First-principles data

compound & space group & case & functional & remark & result \\
\hline
B-doped Si (Fd-3m, 3.9×10²⁰ cm⁻³, 0.781 at.% substitutional B) & - & periodic array of neutral dopants, at the undoped r2SCAN lattice, no spin-orbit coupling & DFT (r2SCAN) & the same calculation in HSE06 missed its lab check & m_opt (pristine host, rigid-band model, equal hole density) 0.343 m0; unscreened plasma frequency ħω_p (rigid-band model of the undoped host, same hole density) 1.25 eV \\
a-HfO₂ (6.7 OH/nm²) & - & reaction O-H* + HfI4 → O-HfI3* + HI, 1.19 nm² cell & rev-vdW-DF2//r²SCAN+rVV10 & not checked against measurements; one patch of a glass that a learned potential made & final-state energy with products adsorbed, relative to reactants at infinite separation -2.02 eV; E(separated products) − E(separated reactants) -1.60 eV; by-product desorption energy 0.42 eV \\
Si-terminated fluorite CoSi2(111) / C11b WSi2(110) junction & - & listed from the bottom up, matched at 4:3 surface cells, strained by up to 2.3%, close-packed rows parallel & PBEsol + Landauer transport & the same calculation in r2SCAN missed its lab check on sharp joins of pure metals; an idealized interface; sensitive to the cell, as the crystal has few channels & specific resistance 12.1 fΩ m²; avg. electron reflectance as seen from the bottom CoSi₂ side 92.5 %; mean R for electrons entering the interface from the upper WSi₂ 56.1 %; G/A (Landauer) 0.06159 ×10¹⁵ S/m² \\
otherwise H-covered Si(110) & - & reaction Ge2H6(g) → GeH3* + GeH3* (dissociative adsorption; GeH3 goes to the Si atom and GeH3 to the Ge atom) at two bonded surface atoms (bare Si and bare Ge), 1.25 nm² cell & HSE06-D3(BJ)//r²SCAN+rVV10 with a ωB97M-V cluster correction & r2SCAN+rVV10 missed its lab check on barriers & ΔE‡ (from the adsorbed state) 0.74 eV; TS energy vs. separated reactants 0.15 eV; overall activation energy, largest rise from any state to a later one 0.74 eV \\
NH3 adsorbed on bare C54-TiSi2(001) & - & coverage 0.64 per nm², intact & rev-vdW-DF2 & the thin slab distorts; the surface is metastable, as it has a lower form & shortest N-Ti bond length between adsorbate and surface 2.25 Å \\
gaseous MoCl(CO)2 & - & name: dicarbonylchloromolybdenum & PBE0-D3(BJ)//ωB97X-D3(BJ) & not checked against measurements & VDE of the anion 2.83 eV \\
electron-attachment-induced fragmentation of vapor-phase WOCl₄ into WCl₄⁻ and neutral O & - & - & r²SCAN-D4//ωB97X-D3(BJ) & not checked against measurements & Eth (thermochemical, 0 K) 4.40 eV \\
Cr–Xe pair (neutral atoms, isolated) & - & lowest electronic state found, head-on collision, by centre-of-mass energy & scalar-relativistic MP2 & not checked against measurements & r_min(E = 1 eV) 2.357 Å; r_min(E = 3 eV) 2.078 Å; r_min(E = 30 eV) 1.450 Å; r_min(E = 100 eV) 1.139 Å; r_min(E = 300 eV) 0.874 Å; r_min(E = 1000 eV) 0.619 Å \\
α-Al₂O₃ & - & H–C defect pair (Hᵢ–C_{Al}), charge 0, C3 symmetry, atom: the defect's H, with 1 C as neighbours & DFT (r2SCAN) & - & highest local vibrational mode (LVM) frequency with only this atom allowed to move 3544 1/cm; ν̃_E (intermediate-stiffness axis, all other atoms fixed) 1366 1/cm; Einstein wavenumber along the softest principal axis (all other atoms fixed) 1365 1/cm \\
a-SiO₂ with 4.1 OH/nm² & - & reaction O-H* + (O)2AlCl* → (O)3Al* + HCl (later ligand exchange; following O-H* + AlCl3 → O-AlCl2* + HCl and then O-H* + O-AlCl2* → (O)2AlCl* + HCl; the grafted Al is bonded to two O and one OH of the surface), 1.45 nm² cell & r²SCAN+rVV10 & one patch of a glass that a learned potential made & change in activation barrier due to zero-point energy -0.12 eV; zero-point vibrational energy (ZPVE) correction to the reaction energy for forming the separated products -0.16 eV \\
the gas-phase dissociation PH2(NMe2) → PH(NMe2) + H & - & - & PBE0-D3(BJ)//ωB97X-D3(BJ) & not checked against measurements & bond strength (BDE, 0 K) 2.98 eV \\
Ge & #194 & extrinsic SF on (0001), repeated every 56 Å & HSE06 on r²SCAN geometries & - & calculated reference band gap, defect-free bulk 0.397 eV \\
fluorinated β-Ga₂O₃(010) with 11.6×10¹⁴ F/cm² & - & ligand transfer F* + SiCl4 → Cl* + SiFCl3, which hands Cl to a top Ga atom (originally bonded to 3 F and 2 O; already with 1 Cl in place of as many F), 1.37 nm² cell & ωB97M-V//r²SCAN+rVV10 & not checked against measurements; the surface is metastable, as it has a lower form & E_ads before reaction (negative = bound) -0.70 eV; energy of reaction between the separated reactants and the separated products -0.54 eV; ΔE from separated reactants to adsorbed products, prior to desorption -1.18 eV; E_des of the gaseous product 0.64 eV \\
amorphous InGaZnO₄ quenched at 3 K/ps & - & Zn atom (bonded to 4 O; 3.36 Å from the defect) at interstitial H (charge -1; as H on metal; nearest metals Zn at 1.6 Å, Zn at 1.8 Å, Ga at 3.0 Å, Zn at 3.4 Å and Zn at 3.4 Å) & LAK on r²SCAN geometries & such values missed their lab check; a learned potential made the glass; usually not the lowest form at this charge; includes a lasting rearrangement of the glass & electric quadrupole interaction constant C_Q(⁶⁷Zn) 25.3 MHz \\
gaseous ZnHF & - & name: fluorohydridozinc & B2GP-PLYP-D3(BJ)//ωB97X-D3(BJ) & not checked against measurements & VIE 12.61 eV; adiabatic ionization energy 12.11 eV; adiabatic electron affinity 0.01 eV; VDE of the anion 1.01 eV \\
Si-doped GaN (P63mc, 2.78% of Ga sites substituted, 1.2×10²¹ cm⁻³) & - & periodic array of neutral dopants, at the undoped r2SCAN lattice, no spin-orbit coupling & DFT (r2SCAN) & not checked against measurements & relative band velocity at EF (doped/undoped, with the dopant-array band-folding correction) 0.99; unfolded spectral weight at the Fermi wave vector kF 98 %; proportion of the band's wavefunction weight on Si sites at E = EF 0.8 %; projected weight of the undoped band on the atom to be replaced, at the Fermi surface 1.0 % \\
bare Mo(110) & - & reaction MoCl5 → MoCl4* + Cl* at a full inhibitor layer of aniline (bound by aniline → C6H6N* + ½ H2; 2.6 per nm²), 1.54 nm² cell & rev-vdW-DF2//r²SCAN+rVV10 & not checked against measurements; the inhibitors move aside, over an unknown barrier & final-state energy with products adsorbed, relative to reactants at infinite separation -1.39 eV \\
SrTiO₃ in the amorphous state & - & reaction Sr-O + H2O → Sr-OH + H-O of one molecule with one Sr-O bond, at one 2.59 Å bond picked as typical, with the attacked Sr bonded to 7 O, and the leaving O to 1 Ti and 3 Sr at angles of 89°, 97° and 110° to the bond & PBE0-D3(BJ) on r²SCAN+rVV10 geometries & a learned potential made the glass & calculated supercell bandgap at the Γ point prior to insertion of the molecule 5.50 eV; calculated Eg(Γ) of the cell in the reactant complex 5.47 eV \\
Ga₂S₃ (monolayer, structure type α-In₂Se₃) & - & in a form with sixfold metals and the middle anion centred (AbCaB), on its own relaxed lattice & r²SCAN+rVV10 & not checked against measurements & E − E_polar 392.55 meV per 5-atom cell \\
amorphous In-Zn mixed oxide with a molar In-to-Zn ratio of 1:1 & - & O atom (bonded to 1 In and 3 Zn at 1.98 to 2.11 Å), defect-free, quenched sample 3 & HSE06 on r²SCAN geometries & such values missed their lab check; a learned potential made the glass; the sign means little, as η is near 1 & ¹⁷O quadrupolar coupling constant C_Q -2.47 MHz \\
AlCl2 adsorbed on Cu(111) & - & - & rev-vdW-DF2 & - & minimum adsorbate–surface Al–Cu distance 2.44 Å; minimum adsorbate–surface Cl–Cu distance 2.62 Å; d_max(Al-Cl) within the adsorbate 2.20 Å \\
transition-state structure for C diffusing into the Ir(100) slab & - & 1.7 C atoms/nm², between its most stable site on the surface and that up to 2.15 Å deep & rev-vdW-DF2 & the real surface reconstructs, unlike this one & vertical offset of C above the highest atoms of the clean substrate -0.68 Å; shortest C–Ir distance 1.86 Å; AIM atomic charge q_C -0.40 e \\
decomposition of adsorbed SiCl₂SiCl₃ to adsorbed SiCl₃ and adsorbed SiCl₂ on Co/Si-terminated CoSi₂(110) & - & - & r²SCAN+rVV10//rev-vdW-DF2 & the same calculation in rev-vdW-DF2 missed its lab check & activation energy from the adsorbed reactant 0.55 eV \\
Ne–Zr pair (neutral atoms, isolated) & - & lowest electronic state found, spin-unrestricted & scalar-relativistic Hartree-Fock & unlike r2SCAN's & number of spin-up minus spin-down electrons with the atoms 0.6 Å apart 2; number of spin-up minus spin-down electrons with the atoms 0.8 Å apart 4; number of spin-up minus spin-down electrons with the atoms 0.9 Å apart 4; number of spin-up minus spin-down electrons with the atoms 1 Å apart 4; number of spin-up minus spin-down electrons with the atoms 1.1 Å apart 2; number of spin-up minus spin-down electrons with the atoms 1.2 Å apart 2 \\
gas-phase dissociative electron attachment e⁻ + GaMe2(hfac) → GaMe2 + hfac⁻ & - & hfac: hexafluoroacetylacetonato & r²SCAN-D4//ωB97X-D3(BJ) & not checked against measurements & Eth (thermochemical, 0 K) 0.83 eV \\
centrosymmetric orthorhombic (Pbcn) HfO₂ with Ga dopants on 18.8% of the metal sites and dopant-compensating vacancies on 4.69% of the O sites & - & stress-free, one quasi-random Hf26Ga6O61 cell & DFT (PBEsol) & not checked against measurements & short lattice constant of the pseudocubic cell 4.870 Å; pseudocubic lattice parameter bpc, with apc ≤ bpc ≤ cpc 5.156 Å; largest of the three pseudocubic cell lengths 5.661 Å \\
anatase TiO2 with 2 Al for Ti and 1 Mo for Ti in 16 formula units & - & lowest arrangement found, stress-free, space group P-4m2 & DD-PBE0 on r²SCAN+rVV10 geometries & not checked against measurements & calculated bandgap 3.5 eV \\
CH₃NH* → CH₂NH* + H* on Al/Co-terminated CoAl(110) & - & - & RPBE//rev-vdW-DF2 & - & activation energy from the adsorbed reactant 0.61 eV \\
In-Ga-Zn oxide (amorphous, 4:1:1 metal atomic ratio) & - & O atom (bonded to 2 In and 2 Ga at 1.86 to 2.33 Å), defect-free, quenched sample 1 & HSE06 on r²SCAN geometries & such values missed their lab check; a learned potential made the glass & ¹⁷O quadrupolar coupling constant C_Q -2.44 MHz \\
NbCl₅ & #12 & - & rev-vdW-DF2 & has imaginary modes & maximum phonon frequency without LO-TO splitting 417 1/cm; zero-point vibrational energy 0.033 eV atom⁻¹; vibrational entropy S_vib(298 K), per mol f.u. 216.6 J/(mol K) \\
isolated neutral O–O atom pair & - & lowest electronic state found, classical scattering by the repulsive part of the potential, by centre-of-mass energy & scalar-relativistic ωB97M-V & not checked against measurements; the basis may hold a barely bound electron too tightly & σm at 100 eV 1.22 Å²; σm at 300 eV 0.696 Å²; σm at 1000 eV 0.295 Å²; σm at 3000 eV 0.101 Å² \\
p(2×2) asymmetric-dimer reconstruction of clean Si(100) & - & O atom (bonded to C and Si, and to Si of the surface) of intact adsorbed SiMe3(OMe), coverage 0.85 per nm² & PBEsol ΔSCF on r²SCAN+rVV10 geometries & its lab check passed, but had no case like this; at best metastable, as a reacted form is lower & binding energy Eb of the oxygen 1s level with respect to the vacuum level of the surface without adsorbates (calibrated to one measured line) 538.85 eV \\